Ti$_{3}$Zn$_{2}$Si (#123) was studied in PET-OMat-S (machine-learned potential) (remark: without LO-TO splitting), where its highest-frequency Γ mode without LO–TO splitting equals 345 cm⁻¹.
trigonal magnesium europium arsenide Mg₂EuAs₂ (P-3m1) ((0001)-plane biaxial strain: -1%) was studied in DFT (PBEsol) (remark: without LO-TO splitting), where its highest-frequency Γ mode without LO–TO splitting equals 282 cm⁻¹.
Within HSE06 hybrid DFT, Nb2GaAl3 (R-3m) (at 3 GPa) (remark: without LO-TO splitting) is found to have a highest-frequency Γ mode without LO–TO splitting of 555 cm⁻¹.
Within HSE06 hybrid DFT, RhCuTe$_{4}$ (#10) (remark: without LO-TO splitting) is found to have a highest-frequency Γ mode without LO–TO splitting of 232 cm⁻¹.
Within DFT (PBEsol), Sc$_{2}$Ga$_{3}$AlN$_{6}$ (#65) (remark: without LO-TO splitting) is found to have a highest-frequency Γ mode without LO–TO splitting of 697 cm⁻¹.
Ca2Co2BSi (Immm) (-3% biaxial strain in the (100) plane) was studied in HISS (remark: without LO-TO splitting), where its highest-frequency Γ mode without LO–TO splitting equals 906 cm⁻¹.
Within r2SCAN meta-GGA, In$_{2}$ZnSnN$_{4}$ (#6) (remark: without LO-TO splitting) is found to have a highest-frequency Γ mode without LO–TO splitting of 625 cm⁻¹.
TaAu$_{2}$ (#194) was studied in PET-OMat-S (machine-learned potential) (remark: without LO-TO splitting), where its highest-frequency Γ mode without LO–TO splitting equals 157 cm⁻¹.
AgNi$_{3}$Al$_{4}$ (#65) was studied in HSE06 hybrid DFT (remark: without LO-TO splitting), where its highest-frequency Γ mode without LO–TO splitting equals 363 cm⁻¹.
Ga$_{4}$Al$_{3}$N$_{7}$ (#160) was studied in DFT (PBEsol) (remark: without LO-TO splitting), where its highest-frequency Γ mode without LO–TO splitting equals 785 cm⁻¹.
Zn$_{3}$S$_{2}$Te (#160) was studied in Stillinger-Weber (force field) (remark: without LO-TO splitting), where its highest-frequency Γ mode without LO–TO splitting equals 445 cm⁻¹.
ScGaAl$_{2}$N$_{4}$ (#6) was studied in DFT (PBEsol) (remark: without LO-TO splitting), where its highest-frequency Γ mode without LO–TO splitting equals 752 cm⁻¹.
Within DFT (PBEsol), SrIn2P2 (R-3m) (remark: without LO-TO splitting) is found to have a highest-frequency Γ mode without LO–TO splitting of 271 cm⁻¹.
K2ThPbSeS3 (Pm) was studied in PET-OMat-S (machine-learned potential) (remark: without LO-TO splitting), where its highest-frequency Γ mode without LO–TO splitting equals 266 cm⁻¹.
Within r²SCAN+D4, Fr$_{2}$AgBiBr$_{2}$Cl$_{4}$ (#139) (remark: without LO-TO splitting) is found to have a highest-frequency Γ mode without LO–TO splitting of 254 cm⁻¹.
Zr2P2O (C2/m) (-3% biaxial strain in the (100) plane) was studied in r2SCAN meta-GGA (remark: without LO-TO splitting), where its highest-frequency Γ mode without LO–TO splitting equals 599 cm⁻¹.